Calculated properties

* initially clean Mo(100) with 5.1 N atoms added per nm², recoil ejection of Mo from the surface, kick along the outward normal to Mo, 9 Mo-Mo and 2 Mo-N bonds to the surface, 0.44 Å below the highest atom, 0.79 nm² cell at 0 K, one trajectory at 7.589 eV recoil: r²SCAN molecular dynamics mag. moment on the Mo (atomic spheres, 14.81 fs) 1.74 Bohr magnetons, mag. moment on the Mo (atomic spheres, 28.15 fs) 3.01 Bohr magnetons, mag. moment on the Mo (atomic spheres, 47.8 fs) 3.73 Bohr magnetons, mag. moment on the Mo (atomic spheres, 70.25 fs) 4.13 Bohr magnetons, mag. moment on the Mo (atomic spheres, 98.32 fs) 4.36 Bohr magnetons, mag. moment on the Mo (atomic spheres, 137.62 fs) 4.46 Bohr magnetons
* hydroxylated α-cristobalite SiO2(101) (single silanols, 4.9 OH/nm²), Sb atom (in BrHOSb; bonded to O and Br, and to O of the surface) of the adsorbed product of the step O-SbBr2* + H2O → O-SbBr(OH)* + HBr (earlier: SbBr3 binds at O-H and loses Br as HBr), adsorption density 0.61 nm⁻²: HSE06 ΔSCF on r²SCAN+rVV10 geometries (remark: not checked against measurements; the product may have lower forms; less sure, as electrons probably drifted into a level that the hole pulls down) ΔE_B(Sb 3d5/2) relative to Sb bound to 3 Br in SbBr3(g) -0.14 eV
* normal Ge-O bond close to the Ge(001)/GeO2 interface, 1.4 Å into the amorphous GeO2 from interface 1, total charge 0, reaction: among the atoms of Ge-O + H2O, a step that breaks Ge-O and O-H and forms Ge-O and O-H: r²SCAN+rVV10 (remark: one path at one site in one model; a more direct path may be much lower; more than one step, with one saddle converged; not checked against measurements) forward reaction barrier 0.67 eV, activation energy for the reverse reaction, E_a,r 0.42 eV
* thermal ALD of NiAl on Al/Ni-terminated NiAl(110) from Ni(iPr-amd)2, then AlH3(N(CH3)3), doses: 10 Pa for 2 s then 100 Pa for 10 s, with 5 s purges, iPr-amd: N,N'-diisopropylacetamidinate: a mean-field microkinetic model on r²SCAN+rVV10//rev-vdW-DF2 (worse than guessing on published processes) (remark: this model missed its lab check; the precursor already loosens a ligand as it lands; the model has no sink for the precursor's carbon, so any that stays limits growth; the cycles deposit an excess of the co-reactant's metal, with solid AlN favoured; the co-reactant alone keeps depositing its own metal) net areal density of Al atoms added per cycle at 200 °C 500 atoms/nm², net areal density of Ni atoms added per cycle at 200 °C 0.00 atoms/nm²
* InGaZnO4 in a low-density amorphous state at 4.75 g/cm³, Ga atom (bonded to 4 O; 3.18 Å from the defect) at interstitial H (charge +1; as a hydroxyl; nearest metals Ga at 2.4 Å, Zn at 2.6 Å, In at 2.7 Å, Ga at 3.2 Å and Zn at 3.3 Å): DFT (r2SCAN) (remark: not checked against measurements; a learned potential made the glass; includes a lasting rearrangement of the glass; without the cell's charged background, about 0.2 eV higher per unit of positive charge; with the core hole its sign may differ) Ga 1s binding energy shift in the initial-state approximation, relative to the Ga mean in the pristine film 0.02 eV, initial-state Ga 1s core-level binding energy shift relative to the same atom in the defect-free structure 0.37 eV
* Rh(hfac)(CO)2 adsorbed on Rh(111) precovered with 23.5 B per nm², 1.57 nm² cell, hfac: hexafluoroacetylacetonate: rev-vdW-DF2 (remark: the surface itself rearranges; the layer has a lower arrangement that the search missed; the search may have missed a lower arrangement of the layer) maximum C–C bond distance in the adsorbate 1.56 Å, longest C-F bond length in the adsorbate 1.36 Å
* Ir(CO)* → Ir* + CO* (IrSi(011), b < a < c, Si-terminated, precovered with 15.3 Si nm⁻²), in-plane cell area 1.57 nm²: harmonic transition-state theory on RPBE//rev-vdW-DF2 (remark: the surface itself rearranges; the layer rearranges into a lower form than its reference; an adsorbed state may be short-lived; the barrier may be far too high, as the path may not begin at the reactant's lowest pose; the layer is metastable; only an estimate, as no saddle converged) log10 k_fwd (s⁻¹) at 200 °C 2.8, log10 k_fwd (s⁻¹) at 300 °C 4.4, log10 k_fwd (s⁻¹) at 400 °C 5.5
* Al(C2H5)2I adsorbed on Al/Sc-terminated Al3Sc(111): detailed balance with unit sticking on optB88-vdW//rev-vdW-DF2 (remark: the same calculation in rev-vdW-DF2 missed its lab check on binding energies; an adsorbate has partly split; some starts fell apart, so it may be short-lived) base-10 logarithm of the desorption rate constant in s⁻¹ at 300 °C 0.3, base-10 logarithm of the desorption rate constant in s⁻¹ at 400 °C 2.8
* periclase (MgO), Tc(Mg), charge +1, spin 1, about D4h symmetry, nucleus: Tc with 6 O at 2.05 to 2.12 Å, part of the defect and with the most spin: r²SCAN on HSE06 geometries ∫(ρ↑ − ρ↓) dV over the atom's Voronoi cell 1.605 electrons
* Ru(0001) (clean), band of the symmetric B-Cl stretch of Cl bonded to B and Ru (mixed with the Ru-B stretch of B bonded to two Cl and three Ru; one mode per cell) at the reacting site after the step BCl3 → BCl2* + Cl*, in-plane cell area of 1.0 nm²: DFT-PBEsol (remark: such values missed their lab check in r2SCAN+rVV10; the product may have lower forms) harmonic vibrational frequency 309 cm-1
* initially bare β-Si3N4(10-10), after adsorbing 4.5 H per nm², 1.32 nm² cell: r²SCAN+rVV10 (remark: a rebuilt layer, which a real surface needn't reach) highest occupied state of the slab's upper half relative to the vacuum level -5.22 eV, local LUMO energy in the slab's upper half (vacuum level as zero) -2.20 eV
* gaseous GeH(NH2)3, name: triaminogermane: binary-encounter-Bethe (BEB) theory on G0W0 levels//ωB97X-D3(BJ) (remark: not checked against measurements) total EI cross section (70 eV) 12.3 Å², total EI cross section (100 eV) 11.9 Å², total EI cross section (200 eV) 9.43 Å², total EI cross section (500 eV) 5.51 Å², total EI cross section (1000 eV) 3.33 Å²
* reconstructed clean monoclinic HfO2(001) in which each replaced O then gave way to 2 Br, at 0.9 per nm², recoil ejection of Br from the surface, momentum imparted along the outward normal to Br lying 0.69 Å below the uppermost atom and held to the surface by 3 Br-Hf bonds, 1.06 nm² surface cell at 0 K: r²SCAN molecular dynamics (remark: not checked against measurements) energy threshold for recoil-induced ejection (E_thr) 6.06 eV, minimum recoil energy for ejection over the removal energy at frozen geometry 1.10
* Si in Fd-3m, interstitial F at the Frank partial of vacancy type, Burgers vector 1/3⟨111⟩, line along ⟨110⟩, fault plane (111), core structure: 5/7 ring, with every atom fourfold, one defect per 15.4 Å of line: DFT (r2SCAN) nearest-neighbor distance of F at the dislocation core, charge state +1 1.82 Å, Löwdin atomic charge of F at the dislocation core (defect charge state +1) -0.42 e, lowest-energy site to core center distance (q = +1) 2.8 Å, Voronoi excess volume, before segregation, of its most favourable core site at charge +1 4.2 %
* CH3CH2I* → CH2CH2I* + H* on Ir(111) with 2.5 Me-amd per nm², 1.61 nm² cell, Me-amd: N,N'-dimethylacetamidinate: RPBE//rev-vdW-DF2 (remark: the reactant is unbound in this method, so this means little) activation energy from the adsorbed reactant 0.94 eV
* freestanding (011)-oriented Hf0.5Zr0.5O2 thin film 8 cation layers thick, cut from the ferroelectric orthorhombic Pca2_1 phase, polar axis c, Hf and Zr in alternate planes, with 1 × (O added as a peroxide) on each face per 37 Å² cell, faces named by its polarization as cut: r²SCAN+rVV10 (remark: not checked against measurements) parent bulk phase energy with the monoclinic (P21/c) bulk set to zero 38.7 meV per cation